Simulation summary

Se1 V1 (space group P6_3/mmc, hexagonal), biaxial ε∥ = -1.2%, (10-10) plane | LDA (remark: not the ground state) | computed bandgap energy 0.00 eV
Ca2 Ir1 Rh1 Zn4 (space group Amm2, orthorhombic) | r²SCAN+D3(BJ)-ATM+SOC (remark: doubtful: it includes the strain energy of another functional's geometry) | formation energy per atom -0.40 eV atom⁻¹